PBEsol+DMFT predicts that Ni2Se3 (space group R-3) (-1% biaxial strain in the (0001) plane) has a largest lasting moment of a d shell in the paramagnet of 0.147 μB, a largest instantaneous moment of a d shell of 1.087 μB and a mass enhancement of the quasiparticles of 1.238.

DFT (PBEsol) predicts that orthorhombic NiCu₂ (space group Cmcm, no. 63) has a density of states within about 0.2 eV of the Fermi level of 0.502 states/eV per atom, a shear modulus (Hill average) of 69.26 GPa, a Young's modulus (Hill average) of 185.1 GPa, a Poisson's ratio (Hill average) of 0.336, a longitudinal speed of sound in a polycrystal of 5.470 km/s and a transverse speed of sound in a polycrystal of 2.716 km/s.

hybrid DFT (HSE06) predicts that tetragonal La₂PdPtGa₄Al₈ (space group I4/mmm, no. 139) has a calculated band gap of 0.00 eV.

DFT (r2SCAN) predicts that orthorhombic FePtNi₄ (space group Cmmm, no. 65) (+3% biaxial strain in the (100) plane) has a lattice constant a of 3.489 Å, a lattice constant b of 10.99 Å, a lattice constant c of 3.742 Å, a density of 11.24 g/cm³, a mean distance to the nearest neighbour of 2.494 Å and a shortest distance from Ni to its first shell of neighbours of 2.425 Å.

HSE06+D3(BJ) predicts that orthorhombic Mo₂TaVSe₈ (space group Pmm2, no. 25) has a net magnetic moment of 0.13 μB/atom.

revTPSS predicts that tetragonal CuGa₂PS₂ (space group I4̄m2, no. 119) (+3% uniaxial strain along [001]) has a calculated smallest direct gap of 0.564 eV.

GFN1-xTB (tight binding) predicts that Zr2Pt2Se7Te (space group P3m1) (remark: doubtful: it relaxed to a cell whose proportions differ from the given one's by over 8%) has a volume of 21.6 Å³/atom.

DFT (r2SCAN) predicts that Sr3Zn2Sn2 (space group Immm) (-3% biaxial strain in the (001) plane) has a volume of 29.9 Å³/atom.